Relaxed structures from a DFT study of the recoil ejection of F from the surface of initially bare diamond(100), with symmetric dimers (2×1), then modified (added F: 2.0 per nm²)

They can include metastable forms, forms that only their symmetry keeps from distorting, and reference structures, such as a clean host or a free molecule. Many lattices were held, and may come from another functional. Learned potentials proposed many of the starting structures, and made any amorphous part.

A slab (128 C, 2 F and 16 H atoms), relaxed in r2SCAN with the first 64 atoms held:
146
Lattice="10.0616 0 0 0 10.0616 0 0 0 22.4" pbc="T T F"
H 0.001 0.067 2
H 2.516 0.067 2
H 5.032 0.066 2
H 7.547 0.067 2
H 0.001 2.549 2.038
H 2.516 2.549 2.038
H 5.032 2.549 2.038
H 7.547 2.549 2.038
H 0 5.096 2.001
H 2.516 5.096 2.001
H 5.031 5.096 2.001
H 7.546 5.096 2.001
H 0 7.579 2.038
H 2.516 7.579 2.038
H 5.031 7.579 2.038
H 7.546 7.579 2.038
C 0.001 0.481 3.013
C 2.516 0.481 3.013
C 5.032 0.481 3.013
C 7.547 0.481 3.013
C 0.001 2.103 3.038
C 2.516 2.103 3.038
C 5.032 2.103 3.038
C 7.547 2.103 3.038
C 0.001 5.511 3.013
C 2.516 5.511 3.014
C 5.031 5.511 3.014
C 7.547 5.511 3.014
C 0 7.133 3.038
C 2.516 7.133 3.038
C 5.031 7.133 3.038
C 7.547 7.133 3.038
C 1.258 0.115 3.818
C 3.774 0.115 3.818
C 6.289 0.115 3.818
C 8.805 0.115 3.818
C 1.258 5.146 3.818
C 3.774 5.146 3.818
C 6.289 5.146 3.818
C 8.804 5.146 3.818
C 1.258 2.451 3.853
C 3.774 2.451 3.853
C 6.289 2.451 3.853
C 8.805 2.451 3.853
C 1.258 7.481 3.852
C 3.774 7.481 3.853
C 6.289 7.481 3.853
C 8.804 7.481 3.853
C 1.258 3.819 4.641
C 3.774 3.819 4.641
C 6.289 3.819 4.641
C 8.804 3.819 4.641
C 1.258 8.85 4.641
C 3.774 8.85 4.641
C 6.289 8.85 4.641
C 8.804 8.85 4.641
C 1.258 1.255 4.829
C 3.774 1.255 4.829
C 6.289 1.255 4.829
C 8.805 1.255 4.829
C 1.258 6.286 4.829
C 3.774 6.286 4.83
C 6.289 6.286 4.83
C 8.804 6.286 4.83
C 2.516 3.821 5.566
C 5.035 3.819 5.571
C 7.547 3.821 5.563
C 10.059 3.819 5.571
C 0.001 8.851 5.564
C 2.516 8.852 5.565
C 5.031 8.851 5.564
C 7.547 8.85 5.562
C 2.516 1.258 5.682
C 5.034 1.259 5.686
C 7.547 1.257 5.679
C 10.06 1.259 5.686
C 0.001 6.289 5.681
C 2.516 6.288 5.682
C 5.031 6.289 5.681
C 7.547 6.29 5.679
C 2.516 2.564 6.44
C 7.547 2.563 6.436
C 0.001 7.595 6.438
C 2.516 7.595 6.439
C 5.031 7.595 6.438
C 7.547 7.595 6.437
C 5.041 2.563 6.455
C 10.052 2.563 6.455
C 0.001 0.012 6.599
C 2.516 0.014 6.602
C 5.031 0.012 6.599
C 7.547 0.01 6.593
C 0 5.046 6.6
C 2.516 5.044 6.603
C 5.031 5.046 6.6
C 7.547 5.048 6.594
C 1.257 2.566 7.28
C 3.775 2.566 7.28
C 6.318 2.565 7.298
C 8.775 2.565 7.298
C 1.259 7.597 7.276
C 3.773 7.597 7.277
C 6.288 7.597 7.275
C 8.805 7.597 7.275
C 1.258 0.013 7.546
C 3.774 0.013 7.546
C 6.29 0.01 7.534
C 8.804 0.01 7.534
C 1.257 5.045 7.546
C 3.774 5.045 7.546
C 6.29 5.048 7.535
C 8.804 5.048 7.535
C 1.255 1.377 8.332
C 3.777 1.377 8.332
C 6.303 1.37 8.316
C 8.79 1.37 8.316
C 6.303 3.715 8.341
C 8.79 3.716 8.341
C 1.258 6.408 8.332
C 3.774 6.408 8.332
C 6.289 6.409 8.329
C 8.804 6.409 8.328
C 1.255 3.708 8.357
C 3.777 3.708 8.357
C 1.258 8.738 8.357
C 3.774 8.738 8.357
C 6.289 8.738 8.353
C 8.804 8.738 8.353
C 2.516 1.849 9.016
C 5.044 1.849 9.003
C 10.05 1.849 9.003
C 2.516 3.224 9.032
C 5.044 3.224 9.019
C 10.049 3.224 9.019
C 0 6.88 9.012
C 2.516 6.88 9.014
C 5.032 6.88 9.012
C 7.547 6.881 9.01
C 0 8.255 9.028
C 2.516 8.255 9.03
C 5.032 8.255 9.028
C 7.547 8.254 9.025
C 7.547 1.727 9.117
C 7.547 3.346 9.134
F 7.547 1.191 10.388
F 7.547 3.855 10.415
